formula, space group, case, theory, shortest Cl–Cl distance [Å], minimum Cl–Si nearest-neighbor distance [Å], minimum Cl–Ni nearest-neighbor distance [Å], shortest Si–Si distance [Å], minimum Si–Ni nearest-neighbor distance [Å], shortest Ni–Ni distance [Å]
NiSi, Pnma, "randomly placed Cl atoms on Si sites, 6.2 per 100 lattice sites, or 12% of the Si sites", PBEsol, 2.95, 2.79, 2.15, 2.53, 2.20, 2.35